{"compound": "Ti2SiC", "space_group": "P4/mmm", "system": "-0.5% uniaxial strain along [100]", "method": "GGA-PBEsol", "lowest ω_opt(Γ) (< 0 if imaginary) [1/cm]": 58.26}